DFT results

MgHgSn2As4 (I-4) by DFT-LDA → energy of mixing from HgSnAs2 and MgSnAs2 in the I-42d structure 1.657 meV/atom
BaAgZnIn (R3m) by PET-OMAD-S (machine-learned potential) → bulk modulus 39 GPa
Ta2Co3Cu (R-3m), +4.5% shear, axes [0001] and [1-100] by HSE → lowest optical phonon at the zone centre (negative if imaginary) -53.83 cm⁻¹
LuSbO4 (P2/c) by GGA-PBEsol → energy of formation -2.4 eV/atom
Ca2SnGeP4 (I-4) by HSE (remark: doubtful: the cell is unstable against strain in DFT) → elastic constant C11 126.3 GPa, elastic constant C12 46.66 GPa, elastic constant C13 39.16 GPa, elastic constant C33 34.07 GPa, elastic constant C44 22.11 GPa
YTiBr2Cl4 (P1) by DFT-LDA → largest spin moment on one atom 0.837 μB, energy of mixing from YBrCl2 and TiBrCl2 in the P1 structure 35.78 meV/atom
TaSi3CGe3 (Pmm2) by GGA-PBEsol → lowest optical phonon at the zone centre (negative if imaginary) -48.83 cm⁻¹
NiAs-type chromium(II) selenide (P63/mmc) by r2SCAN+SOC (remark: not the ground state) → net moment 2.0 μB/atom
Mo2VC2 (R-3m), fixed Ta2VC2 cell by MS1 → density of states within about 0.2 eV of the Fermi level 0.673 states/eV per atom
RbIn2TlSe4 (P-6m2) by GGA-PBEsol → elastic Debye temperature 195.9 K
Pt5GaP (P4/mmm), -3% uniaxial strain parallel to [110] by r²SCAN → volume 15 Å³/atom
LaPdZn2Al (Imm2) by GGA-PBEsol (remark: without LO-TO splitting) → top optical phonon 271 cm-1
GaAl2AsSb2 (P3m1) by r²SCAN → lowest optical phonon at the zone centre (negative if imaginary) 33.40 cm⁻¹, mean lattice thermal conductivity at 300 K 21.54 W/(m K), lattice thermal conductivity across the c axis at 300 K 25.20 W/(m K), mean lattice thermal conductivity at 300 K with a single isotope of each element 21.91 W/(m K)
InGa3AlAs5 (R3m) by SevenNet-l3i5 (machine-learned potential) (remark: without LO-TO splitting) → top optical phonon 336 cm-1
Au6Zn2Cu (P-1) by GGA-PBEsol (remark: doubtful: the cell and its end members may not have kept one structure) → energy of mixing from Au2Cu and Au2Zn in the C2/m structure -7.283 meV/atom
SrRuTeO6 (P312), at 5 GPa by vdW-DF2 → lowest optical phonon at the zone centre (negative if imaginary) 127.5 cm⁻¹